DFT results

| compound | system | theory | remark | result |
|---|---|---|---|---|
| wurtzite ZnS doped with 8.33% Mg on the cation sites | zero external stress, single Zn44Mg4S48 SQS cell, lowest-lying free (unconstrained) switching path found, 48-f.u. cell | HSE06 on r2SCAN+rVV10 geometries | not checked against measurements | activation barrier for ferroelectric switching 69.8 meV per formula unit |
| wurtzite GaN with Li on 2.08% of the cation sites and Hf on 4.17% of the cation sites | stress-free, one quasi-random Ga45Hf2LiN48 cell, lowest unconstrained path found for polarization reversal in 48 formula units | GGA-PBEsol | not checked against measurements | activation barrier for ferroelectric switching 104.0 meV per formula unit |
| Sc/V co-substituted Pca2₁ HfO2 (Sc on 9.38% of cation sites, V on 9.38% of cation sites) | zero stress, single Hf26Sc3V3O64 SQS, homogeneous polarization switching via Pbcm, O ions crossing the cation planes | r2SCAN+rVV10 | not checked against measurements | activation barrier for ferroelectric switching 125.6 meV per formula unit; energy of the polarization-reversed state with respect to the starting state, for a fixed dopant arrangement 0.7 meV per formula unit; half the switched polarization along c 77.0 μC/cm2 |
| wurtzite GaN doped with 8.33% In on the cation sites | (0001)-oriented film at +2% epitaxial strain, biaxial, one Ga44In4N48 special quasirandom structure, uniform switching through the hexagonal layered (h-BN-type) phase | r2SCAN+rVV10 | not checked against measurements | activation barrier for ferroelectric switching 470.7 meV per formula unit; energy of the polarization-reversed state with respect to the starting state, for a fixed dopant arrangement 0.0 meV per formula unit; half the switched polarization along c 123.9 μC/cm2 |
| wurtzite AlN with O on 6.25% of the anion sites and compensating vacancies on 2.08% of the cation sites | (0001) film at -3% biaxial strain, Al47N45O3 cell, uniform polarization reversal through the layered hexagonal structure | r²SCAN | not checked against measurements | activation barrier for ferroelectric switching 655.2 meV per formula unit; energy of the polarization-reversed state with respect to the starting state, for a fixed dopant arrangement 0.0 meV per formula unit |
| vacancy-compensated Y-doped Pca2₁ Hf0.75Zr0.25O2, Y on 12.5% of cation sites and vacancies on 3.12% of O sites | zero external stress, single Hf21Zr7Y4O62 SQS cell, lowest-lying free (unconstrained) switching path found, 32-f.u. cell | GGA-PBEsol | not checked against measurements; its saddle is one of uniform reversal | activation barrier for ferroelectric switching 30.6 meV per formula unit |
| vacancy-compensated Gd-doped Pca2₁ HfO2, Gd on 6.25% of cation sites and vacancies on 1.56% of O sites | +1% biaxially strained (111) film, disorder represented by a single Hf30Gd2O63 SQS, concerted polarization flip along the tetragonal pathway | r²SCAN | not checked against measurements | activation barrier for ferroelectric switching 66.4 meV per formula unit; energy of the polarization-reversed state with respect to the starting state, for a fixed dopant arrangement 20.7 meV per formula unit; half the switched polarization along c 44.9 μC/cm2 |
| vacancy-compensated Eu-doped Pca2₁ Hf0.5Zr0.5O2, Eu on 6.25% of cation sites and vacancies on 1.56% of O sites | zero external stress, single Hf15Zr15Eu2O63 SQS cell, lowest-lying free (unconstrained) switching path found, 32-f.u. cell | r2SCAN+rVV10 | not checked against measurements | activation barrier for ferroelectric switching 41.5 meV per formula unit |